Calculated properties

Ir2TaZr(110) surface (P4/mmm) (8.4 Å thick layer) was studied in HSE06 (remark: doubtful: it includes the strain energy of another functional's geometry), where its E_surf equals 2.52 J/m². Rh2Ta(001) surface (I41/amd) (6.0 Å thick layer) was studied in PET-OMat-S (machine-learned potential), where its E_surf equals 2.66 J/m². Within r2SCAN, the (110) surface of Ta5Mo4 (I4/mmm) (6.8 Å film) is found to have an E_surf of 2.86 J/m². Within PBEsol, IrCa6Sr2(111) surface (Fm-3m) (13.0 Å thick layer) is found to have an E_surf of 0.41 J/m². Within vdW-DF, the (100) surface of PtNi6Zn2 (C2/m) (7.6 Å film) (remark: doubtful: it includes the strain energy of another functional's geometry) is found to have an E_surf of 1.98 J/m². Within r2SCAN, alpha-WP2(010) surface (6.3 Å thick layer) is found to have an E_surf of 1.90 J/m². Within HSE06, Tl2KBr3(010) surface (Immm) (9.8 Å thick layer) is found to have an E_surf of 0.08 J/m². Within MACE-MPA-0 (machine-learned potential), Al3CrLa2(10-10) surface (P63/mmc) (4.9 Å thick layer) is found to have an E_surf of 0.81 J/m². Within LDA, the (100) surface of HfWO4 (P4/nmm) (3.5 Å film) is found to have an E_surf of 1.37 J/m². Within WC, TlNa4I5(100) surface (Immm) (9.1 Å thick layer) (remark: doubtful: it includes the strain energy of another functional's geometry) is found to have an E_surf of 0.23 J/m². Within r2SCAN, ordered BaSe0.5Te0.5(11-20) surface (R-3m) (14.3 Å thick layer) is found to have an E_surf of 0.60 J/m². Within PBEsol, Ag5F6(010) surface (C2/m) (14.6 Å thick layer) is found to have an E_surf of 0.64 J/m². Within sX-LDA, Al3Ir(110) surface (Pnma) (7.8 Å thick layer) (remark: doubtful: it includes the strain energy of another functional's geometry) is found to have an E_surf of 1.59 J/m². SnLa3Sb2(010) surface (Immm) (9.7 Å thick layer) was studied in HSE06 (remark: doubtful: it includes the strain energy of another functional's geometry), where its E_surf equals 0.55 J/m². Rh4Cr(110) surface (I4/m) (4.2 Å thick layer) was studied in r2SCAN (remark: doubtful: it includes the strain energy of another functional's geometry), where its E_surf equals 2.70 J/m². Sn4InCu2Au(10-10) surface (P-3m1) (11.3 Å thick layer) was studied in PET-OMAD-S (machine-learned potential), where its E_surf equals 0.66 J/m². Within r2SCAN+D3(BJ)-ATM, the (11-20) surface of Mg2LaAu4Zn (R-3m) (9.0 Å film) (remark: doubtful: it includes the strain energy of another functional's geometry) is found to have an E_surf of 1.11 J/m². Within PET-OMat-S (machine-learned potential), Co2YGe2(100) surface (I4/mmm) (5.8 Å thick layer) is found to have an E_surf of 1.70 J/m². Within PET-OMat-S (machine-learned potential), Al2CuAsSe2(100) surface (I-4m2) (3.9 Å thick layer) is found to have an E_surf of 0.42 J/m². Fe2YBSi(100) surface (I4mm) (5.6 Å thick layer) was studied in PET-OMat-S (machine-learned potential), where its E_surf equals 1.98 J/m². ZnNaKO2(010) surface (C2/c) (9.6 Å thick layer) was studied in SCAN+rVV10 (remark: doubtful: it includes the strain energy of another functional's geometry), where its E_surf equals 0.85 J/m². Within PBEsol, CoFeTi2Sb2(11-20) surface (R3m) (6.2 Å thick layer) is found to have an E_surf of 1.86 J/m². L12 GaFe3(311) surface (6.5 Å thick layer) was studied in PET-OMat-S (machine-learned potential), where its E_surf equals 2.15 J/m². The (100) surface of Cs4TeHI (I4mm) (11.3 Å film) was studied in PET-OMat-S (machine-learned potential), where its E_surf equals 0.12 J/m². Within MS-B86bl, Ga5Co2La(010) surface (Immm) (10.2 Å thick layer) (remark: doubtful: it includes the strain energy of another functional's geometry) is found to have an E_surf of 1.34 J/m². Al4P2AsSb(11-20) surface (P3m1) (10.0 Å thick layer) was studied in PBEsol, where its E_surf equals 0.64 J/m². PtMo2Ti3(110) surface (P4/mmm) (8.9 Å thick layer) was studied in r2SCAN+SOC (remark: doubtful: it includes the strain energy of another functional's geometry), where its E_surf equals 2.25 J/m². Within HSE06, AgPdMgSr(11-20) surface (R3m) (11.5 Å thick layer) (remark: doubtful: it includes the strain energy of another functional's geometry) is found to have an E_surf of 0.76 J/m². The (010) surface of CaLaNiCu (Amm2) (5.9 Å film) was studied in vdW-DF-cx (remark: doubtful: it includes the strain energy of another functional's geometry), where its E_surf equals 1.36 J/m². Within N12, Ga2MgSiN4(100) surface (I-42m) (6.8 Å thick layer) (remark: doubtful: it includes the strain energy of another functional's geometry) is found to have an E_surf of 3.26 J/m². ScSrAs(101) surface (P4/nmm) (11.6 Å thick layer) was studied in HSE06 (remark: doubtful: it includes the strain energy of another functional's geometry), where its E_surf equals 0.71 J/m². Within SCAN, RhCsSe2(11-20) surface (R3m) (7.8 Å thick layer) (remark: doubtful: it includes the strain energy of another functional's geometry) is found to have an E_surf of 0.46 J/m².